DFT results

Task: estimate the LDA result for InLi2Rh (F-43m) (lattice fixed to that of Li2AgIn).
Answer: electronic DOS in a window of about ±0.2 eV centered on the Fermi energy 0.399 states/eV per atom and average Fermi velocity 6.851 10⁵ m/s

Q: What does LDA give for NbSi4Ti (F222)?
A: The electronic DOS in a window of about ±0.2 eV centered on the Fermi energy is 0.264 states/eV per atom.

Q: What does SCAN give for CuIMgP (P4/mmm)?
A: The electronic DOS in a window of about ±0.2 eV centered on the Fermi energy is 0.602 states/eV per atom and the average Fermi velocity is 4.250 10⁵ m/s.

Task: estimate the optB86b-vdW result for a 2D sheet of CrS8Sn2W (+1.5% in-plane biaxial strain) (remark: doubtful: the average over energy may be far from the value at the Fermi level itself, and can even change the other way).
Answer: electronic DOS in a window of about ±0.2 eV centered on the Fermi energy 0.396 states/eV per atom

Q: What does PBEsol give for a 2D sheet of CuGeO2 (remark: doubtful)?
A: The electronic DOS in a window of about ±0.2 eV centered on the Fermi energy is 0.217 states/eV per atom.

Q: What does r2SCAN give for CLu2NSc6 (Fm-3m)?
A: The electronic DOS in a window of about ±0.2 eV centered on the Fermi energy is 1.671 states/eV per atom.

Task: estimate the PBE result for Ta2VC3 (Immm) (-1.2% biaxial strain in the (100) plane).
Answer: electronic DOS in a window of about ±0.2 eV centered on the Fermi energy 0.420 states/eV per atom

Task: estimate the PBE result for N4Nb2TaZr (R-3m) (at p = 12 GPa).
Answer: electronic DOS in a window of about ±0.2 eV centered on the Fermi energy 0.375 states/eV per atom

Q: What does r2SCAN give for hcp tantalum metal?
A: The electronic DOS in a window of about ±0.2 eV centered on the Fermi energy is 1.218 states/eV per atom and the average Fermi velocity is 5.072 10⁵ m/s.

Task: estimate the PBEsol result for RuFe (Cm) (-1% biaxial strain in the (001) plane) (remark: doubtful).
Answer: electronic DOS in a window of about ±0.2 eV centered on the Fermi energy 1.405 states/eV per atom, elastic strain energy 4.302 meV/atom and mean biaxial stress (tension positive) -5.911 GPa

Q: What does LAK give for Mo3P4V (Pmm2) (+3% [001] uniaxial strain, lateral dimensions fixed)?
A: The electronic DOS in a window of about ±0.2 eV centered on the Fermi energy is 0.542 states/eV per atom.

Task: estimate the WC result for LaRbS6Sn2 (P4/mmm).
Answer: electronic DOS in a window of about ±0.2 eV centered on the Fermi energy 0.194 states/eV per atom

Q: What does LDA give for NiPtRu2 (P4/mmm) (lattice fixed to that of Fe2PtNi)?
A: The electronic DOS in a window of about ±0.2 eV centered on the Fermi energy is 1.425 states/eV per atom, the average Fermi velocity is 3.419 10⁵ m/s and the maximum spin magnetic moment on a single atom is 0.000 μB.

Task: estimate the r2SCAN result for MnNi (R-3m) (remark: not the ground state; doubtful).
Answer: electronic DOS in a window of about ±0.2 eV centered on the Fermi energy 1.536 states/eV per atom and average Fermi velocity 2.958 10⁵ m/s

Task: estimate the PBE result for BRe3 (Cmcm) ([100] axis strained uniaxially by -1.6%).
Answer: electronic DOS in a window of about ±0.2 eV centered on the Fermi energy 0.551 states/eV per atom and stress along the uniaxial loading direction (positive for tension) -7.238 GPa

Q: What does PBE give for CoNiRu (P3m1)?
A: The electronic DOS in a window of about ±0.2 eV centered on the Fermi energy is 1.462 states/eV per atom, the average Fermi velocity is 2.863 10⁵ m/s, the spin polarization P close to the Fermi level is -18.98 %, the maximum spin magnetic moment on a single atom is 1.544 μB, the polarization-averaged intraband plasma energy is 6.155 eV and the Drude ħω_p (ab-plane component) is 6.800 eV.